[LAK on r²SCAN geometries] low-density non-crystalline InGaZnO₄ (mass density 5.53 g/cm³), O atom (bonded to 2 In, 1 Ga and 1 Zn; 3.68 Å from the defect) at interstitial H (charge -1; as a hydroxyl; nearest metals In at 2.6 Å, Ga at 2.6 Å, Ga at 3.1 Å, In at 3.3 Å and Ga at 3.4 Å) (remark: such values missed their lab check; a learned potential made the glass; metals trap two of the electrons, and in HSE06 such forms are almost never as stable as charge +1): quadrupole coupling C_Q of ¹⁷O = -2.25 MHz
[r²SCAN] Ga-Zn-O in the amorphous phase (Ga:Zn at. ratio 5:1), O atom (bonded to 1 Ga and 3 Zn; 2.79 Å from the defect) at interstitial H (charge -1; as H on metal; nearest metals Zn at 1.7 Å, Ga at 1.7 Å, Zn at 3.1 Å, Ga at 3.2 Å and Zn at 3.2 Å) (remark: such values missed their lab check; a learned potential made the glass; usually not the lowest form at this charge; includes a lasting rearrangement of the glass): quadrupole coupling C_Q of ¹⁷O = 4.06 MHz, field-gradient asymmetry η = 0.58